First-principles data

Calculations on Sn(NMe2)4 adsorbed on amorphous HfO2 with 6.7 F per nm² (0.84 intact molecules per nm²) with r2SCAN+rVV10 (remark: one small patch, and a learned potential made the glass; the surface is metastable, as it has a lower form) yield a closest bonding distance of adsorbate N to surface Hf of 2.46 Å, a largest Sn-N bond length change upon adsorption of 0.098 Å, a largest C-N bond length change upon adsorption of 0.040 Å and a largest C-H bond length change upon adsorption of -0.014 Å.